## ScSr2VO6 (P4/mmm), P = 6 GPa
PBE results
ΔV/V: -3.771 %

## Ta5MoC6 (C2/m), P = 5 GPa
LDA results
density of states N(E) averaged over approximately EF ± 0.4 eV: 0.333 states/eV per atom

## FePd6In (P4/mmm)
LDA results
density of states N(E) averaged over approximately EF ± 0.2 eV: 0.805 states/eV per atom
spin polarization P close to the Fermi level: -16.60 %
maximum site-projected spin moment: 3.181 μ_B

## Nb3Ru8Al (R3m)
SevenNet-0 (machine-learned potential) results
remark: without LO-TO splitting
highest-frequency Γ mode without LO–TO splitting: 352 cm⁻¹

## Ti3NiSi8 (Cmmm)
revPBE results
density of states N(E) averaged over approximately EF ± 0.4 eV: 0.486 states/eV per atom

## GeBiGaTe4, isolated sheet, using the GeBiSbTe4 cell parameters
r²SCAN results
density of states N(E) averaged over approximately EF ± 0.2 eV: 0.269 states/eV per atom

## ZrN (P63/mmc)
PBEsol results
volumetric mass density: 7.128 g/cc
average nearest-neighbor distance: 2.310 Å
lattice parameter a: 3.168 Å
length of lattice vector c: 5.641 Å
⟨d⟩ from the Zr site to its 6 NNs: 2.310 Å
lab value: ZrN (fcc, Fm-3m): density 7.09 g/cm³

## monoclinic In2Ge2O7, P = 10 GPa
HSE06@PBE results
calculated direct gap Eg,dir: 3.992 eV
lab value: In2Ge2O7 (C2/m) at ambient pressure: band gap 4.43 eV